DFT results

r²SCAN+SOC predicts that LaFe2GeP in I4mm, tetragonal has a magnetocrystalline anisotropy energy per unit volume of 0.59 MJ/m³ and an E_MCA of 0.16 meV per magnetic atom. r²SCAN with HSE06's shift gives amorphous Sb39Te61 (remark: a learned potential made the glass; this method failed a lab check: Tauc gap, between like materials) a calculated Tauc gap of 0.679 eV. r²SCAN predicts that Pt7GaGe2 in I4/mmm has an absolute value of eQV_zz/h at the germanium nucleus of 0.946 MHz and a highest Ge NQR frequency of 0.158 MHz. r²SCAN+rVV10 gives Cs2OsCl2F4 in Fmmm, orthorhombic an absolute value of eQV_zz/h at the osmium nucleus of 676 MHz and a highest Os NQR frequency of 338 MHz. r²SCAN gives the 193Ir Mössbauer spectrum of IrSb in P63/mmc an iridium quadrupole splitting Δ of -1.98 mm/s, a Vzz(Ir) of -12.9 ×10²¹ V/m² and an EFG asymmetry parameter η at the Ir site of 0.00. r²SCAN+rVV10 with HSE06 band edges gives the BiBrTe/arsenene vdW heterojunction (remark: this method failed a lab check: barrier for holes) a valence-band edge of arsenene above that of BiBrTe of 0.169 eV. r²SCAN with HSE06 band edges predicts that a Nb_Ti center in PdTiO4 in I4_1md, tetragonal (in equilibrium with the host's decomposition products) (remark: further charges may be stable) has a ΔHf (EF = E_VBM + Eg/2) of -0.22 eV. HSE06 gives a Br_Se center in InSiSe3 in C2/m, monoclinic (lattice site 4i, frac. coords [0.31, 0, 0.39]) a (+1/−1) charge transition level above the VBM of 1.06 eV and a (+1/−1) charge transition level below the CBM of 0.20 eV. r²SCAN+SOC predicts that Cr2SnGeO8 in C2/m has a magnetocrystalline anisotropy energy per unit volume of 0.036 MJ/m³ and an E_MCA of 0.014 meV per magnetic atom. r²SCAN predicts that the 197Au Mössbauer spectrum of MnAu in P4/mmm has a gold quadrupole splitting Δ of -0.60 mm/s, a Vzz(Au) of -5.70 ×10²¹ V/m² and an EFG asymmetry parameter η at the Au site of 0.00. r²SCAN+rVV10 with HSE06 band edges predicts that the Pb2ZrTiO6 (110) [I4mm] [perovskite (100)]/InGaZnO4 (11-20) [R3m] heterojunction (remark: this method missed its lab check) has a conduction-band edge of Pb2ZrTiO6 above that of InGaZnO4 of 0.92 eV. HSE06+SOC predicts that hole-type charge carriers in vacancy-ordered double perovskite rubidium hexaiodoplatinate has a Seebeck coefficient at 600 K and a carrier concentration of 1e+18 cm⁻³ of 697 μV K⁻¹, a Seebeck coefficient at 600 K and a carrier concentration of 1e+19 cm⁻³ of 501 μV K⁻¹, a Seebeck coefficient at 600 K and a carrier concentration of 1e+20 cm⁻³ of 309 μV K⁻¹ and a Seebeck coefficient at 600 K and a carrier concentration of 1e+21 cm⁻³ of 151 μV K⁻¹. r²SCAN with HSE06 band edges predicts that a Pb_Bi center in Bi3Al5O12 in Ia-3d, cubic (under the most favorable growth conditions for the defect) has a ΔHf (EF = E_VBM + Eg/2) of -0.13 eV. r²SCAN+SOC gives hole-type charge carriers in Sn2Sb2Te5 in P-3m1, trigonal (remark: The undoped crystal's own electrons and holes change the coefficient by 10 μV/K or more up to 10¹⁹ per cm³ at 300 K, up to 10²⁰ at 600 K and up to 10²⁰ at 900 K, and the second set's often at heavier doping and lower temperature too. Those values hang on the overlap, and on giving electrons and holes the same relaxation time. r2SCAN can close a real gap) a Seebeck coefficient at room temperature and a carrier concentration of 1e+21 cm⁻³ of 9 μV K⁻¹. DD-RSH-CAM gives O vacancy in Ag2SiO3 in P212121 (site 4a at 0.1 0.94 0.96) (remark: further charges may be stable) a (+2/0) charge transition level above the VBM of 2.14 eV and a (+2/0) charge transition level below the CBM of 1.00 eV. HSE06+SOC gives the GaN–In0.3125Al0.4375Ga0.25N heterointerface grown on ZnO(0001) (remark: this method failed a lab check: barrier for holes) a valence-band edge of GaN above that of In0.3125Al0.4375Ga0.25N of 0.097 eV. r²SCAN+SOC gives Ti2CoAl3 in P6_3/mmc, hexagonal a magnetocrystalline anisotropy energy per unit volume of 0.044 MJ/m³, an E_MCA of 0.0081 meV per magnetic atom, a μ₀H_a of 0.30 T, a hardness parameter κ of 0.65 and a theoretical (BH)_max of 26 kJ/m³. r²SCAN gives Sc3Ga5O12 in Ia-3d, cubic (at 300 kelvin) a lattice thermal conductivity κL for 100 nm grains of 2.3 W m-1 K-1, a CV per unit volume of 2.92 MJ/(m³ K), a heat-capacity-weighted relative anharmonic linewidth (% of phonon frequency) of 4.6 and a cubic anharmonic force as a percentage of the harmonic force at classical thermal displacements of 15. r²SCAN predicts that PuAu2Zn3 in P6/mmm, hexagonal has a Vzz(Au) of -12.9 ×10²¹ V/m², an EFG asymmetry parameter η at the Au site of 0.00, an absolute value of eQV_zz/h at the gold nucleus of 171 MHz and a highest Au NQR frequency of 85.3 MHz. r²SCAN+rVV10 predicts that B4C (010) [Cm] with a Ni3S2 (10-11) [R32] overlayer (remark: this method failed a lab check: work of separation) has an interfacial work of separation of 2.76 J/m². r²SCAN+rVV10 predicts that plutonium monoantimonide (PuSb) in P4/mmm, tetragonal has a mean Pu Bader volume of 22.9 Å^3 and a mean Sb Bader volume of 30.7 Å^3. r²SCAN+SOC gives As2Te2S in R-3m, rhombohedral (remark: The undoped crystal's own electrons and holes change the coefficient by 10 μV/K or more up to 10¹⁸ per cm³ at 600 K and up to 10¹⁹ at 900 K, and the second set's often at heavier doping and lower temperature too. Those values hang on the gap, and on giving electrons and holes the same relaxation time. r2SCAN usually makes a gap too narrow. HSE06 gives these bands a gap of 0.81 eV) a thermoelectric power of the undoped crystal at room temperature with density-of-states scattering of -956 μV K⁻¹. r²SCAN+SOC predicts that electrons in HfP2 in Pnma (remark: The undoped crystal's own electrons and holes change the coefficient by 10 μV/K or more up to 10²¹ per cm³ at 300 K, up to 10²¹ at 600 K and up to 10²¹ at 900 K, and the second set's often at heavier doping and lower temperature too. Those values, of which some even have their sign reversed, hang on the overlap, and on giving electrons and holes the same relaxation time. r2SCAN can close a real gap. HSE06 gives these bands no gap) has a Seebeck coefficient at 600 K and a carrier concentration of 1e+20 cm⁻³ of -3 μV K⁻¹. r²SCAN predicts that NbCoNiZn in F-43m, cubic has a Dsw of 550 meV Å² and an exchange stiffness of 8.5 pJ/m. r²SCAN predicts that LaCuAu in P-6m2 has a Vzz(La) of -0.94 ×10²¹ V/m², an absolute value of eQV_zz/h at the lanthanum nucleus of 4.69 MHz and a highest La NQR frequency of 1.00 MHz. r²SCAN predicts that the 197Au Mössbauer spectrum of La8PdAu2 in C2/m, monoclinic has a gold quadrupole splitting Δ of 2.46 mm/s, a Vzz(Au) of 22.6 ×10²¹ V/m² and an EFG asymmetry parameter η at the Au site of 0.39. r²SCAN predicts that a neutral Vac_Si center in Fe2Al3Si in Fd-3m, cubic (Si-rich regime) has an E_form of 1.57 eV. r²SCAN with HSE06 band edges predicts that a Cl_O center in antiperovskite Ca3SnO in Pm-3m, cubic (under the most favorable growth conditions for the defect) (remark: further charges may be stable) has a ΔHf (EF = E_VBM + Eg/2) of 1.07 eV. r²SCAN+rVV10 shifted to the HSE06 gap gives Cs2NaLuBi2 in Ibam, orthorhombic a 589 nm absorption coefficient due to k-conserving transitions of 4.8 per μm. r²SCAN with HSE06 band edges predicts that Mg on Ga's site in BaNdGaO4 in P212121 (in the growth that favours it most) has a formation energy in the 0 charge state with the Fermi level at the valence band maximum of 1.43 eV. r²SCAN+SOC predicts that Ca2FeSbO6 in I4/m, tetragonal has a m_orb(Fe) for M ∥ c of 0.014 μ_B and a Fe orbital moment for magnetization along the a axis of 0.014 μ_B. r²SCAN+SOC predicts that SiTe2 in P21/c (remark: The undoped crystal's own electrons and holes change the coefficient by 10 μV/K or more up to 10¹⁸ per cm³ at 900 K, and the second set's often at heavier doping and lower temperature too. Those values hang on the gap, and on giving electrons and holes the same relaxation time. r2SCAN usually makes a gap too narrow. HSE06 gives these bands a gap of 1.17 eV) has a zero-doping Seebeck coefficient at 900 K in the second most conductive principal direction of -45 μV K⁻¹ and an intrinsic Seebeck coefficient along the least conductive principal axis at 600 K of -47 μV K⁻¹.